PBEsol+SOC gives Co4Rh [I4/m] an average DOS within approximately ±0.2 eV of the Fermi level of 1.265 states/eV per atom, a maximum local spin moment of 1.742 μ_B and a largest absolute orbital contribution to an atom's magnetic moment of 0.081 μ_B.